r²SCAN+rVV10 run on Si₀.₅Ge₀.₅(100)-2×1 capped with one H per dimer atom, etch step (*Si)2(*SiH)GeH + H(g) → (*Si)(*SiH)GeH2 + *Si• (H• breaking the Ge-Si back bond, from the Ge side), Ge site with initial d(Ge–H) = 1.54 Å and d(Ge–Si) = 2.40, 2.41, 2.44 Å, 1.22 nm² supercell (remark: one random arrangement of the alloy) finished: change in zero-point energy from the separated reactants to the product = 0.18 eV
r²SCAN+rVV10 run on otherwise H-covered Si(001)-2×1, strained by −1.5% in its plane, reaction Cl* + H* → HCl(g) (recombinative desorption) at the two atoms of one dimer (Si-Cl and Si-H), 2.29 nm² cell finished: change in the reaction energy on including ZPE, with the products fully separated = -0.08 eV